With r²SCAN+D3(BJ), we obtain for the (101̄0) facet of Th-Ir-Al compound ThIrAl [P6̄2m, no. 189] (slab thickness = 6.2 Å) an average DOS within approximately ±0.2 eV of the Fermi level of 0.669 states/eV per atom.

Calculations on a B dopant on a N site (BN) (site 1 of 6) in HfTi₇Al₂N₆ (hafnium titanium aluminum nitride) [P3m1, no. 156] (x_B = 16.7%) with DFT (PBEsol) yield a computed E_LUMO − E_HOMO of 0.000 eV.

With SCAN, we obtain for the (100) facet of IrGeSe [P2₁, no. 4] (slab thickness = 11.2 Å) (remark: doubtful) a work function φ of 5.11 eV.

With r²SCAN+D3(BJ)-ATM, we obtain for Se substituting for O (site 1 of 9) in Zn3BPO7 [Cm] (1 in 28) a ΔE_sub of 3.87 eV.

Calculations on Ba2LaAu [P4mm] with BEEF-vdW (remark: doubtful: it includes the strain energy of another functional's geometry) yield an E_f of -0.33 eV atom⁻¹.

With DFT-LDA, we obtain for HfZr₂TiN₄ (hafnium zirconium titanium nitride) [I4̄m2, no. 119] an average DOS within approximately ±0.4 eV of the Fermi level of 0.389 states/eV per atom.

Calculations on a neutral O vacancy (next to 1 Mo) in MoO3 [Pnna] (32-atom cell) with r2SCAN meta-GGA yield a computed largest eigenvalue gap in the neighborhood of the Fermi level of 2.043 eV and a computed E_LUMO − E_HOMO of 0.000 eV. Experiment gives undoped MoO3 (Pnma) a band gap of 2.9 eV (direct).

With r2SCAN meta-GGA, we obtain for the (010) surface of Ca2PtP [Amm2] (6.4 Å film) an average DOS within approximately ±0.2 eV of the Fermi level of 0.578 states/eV per atom.

With HSE06 hybrid DFT, we obtain for Sc₂AsO [R3̄m, no. 166] a B_0 of 122 GPa.

With PBEsol+D3, we obtain for MgAu2Bi [P4/mmm] an average DOS within approximately ±0.2 eV of the Fermi level of 0.321 states/eV per atom and a Fermi velocity averaged over the Fermi surface of 9.308 10⁵ m/s.

With TM, we obtain for a Pb dopant on a Ru site (PbRu) in pyrochlore Lu₂Ru₂O₇ (1 out of 8) (remark: doubtful) an average DOS within approximately ±0.4 eV of the Fermi level of 0.268 states/eV per atom, a spin polarization P close to the Fermi level of -26.86 %, a total spin magnetic moment of the cell of 3.99 μB and a maximum local spin moment of 1.490 μB.

Calculations on the (10-11) surface of La2Pd6Sn [P-3m1] (11.6 Å film) with DFT (PBEsol) yield a work function φ of 2.89 eV.

With HSE06 hybrid DFT, we obtain for the (100) surface of Zr2PtNi2 [P4/mbm] (6.9 Å film) a computed bandgap energy of 0.00 eV.

Calculations on a neutral vacant Al site (VAl) (site 1 of 2) in Co-Ga-Al compound Co₄GaAl₃ [Pmmm, no. 47] (relative to the pure elements, supercell of 32 atoms) with optPBE-vdW yield a formation energy E_f of 2.91 eV.

Calculations on a neutral Na-on-Ir antisite in NaIrS2 [R-3m] (28-atom cell, from the pure elements) with HSE06 hybrid DFT (remark: doubtful: it includes the strain energy of another functional's geometry) yield a formation energy E_f of 1.43 eV.

Calculations on a neutral Zr-on-Pd antisite (ZrPd) in Zr₂PtPdCu₂In₂ [P4̄m2, no. 115] (relative to the pure elements, supercell of 32 atoms) with HSE06 hybrid DFT (remark: doubtful: it includes the strain energy of another functional's geometry) yield a formation energy E_f of 3.74 eV.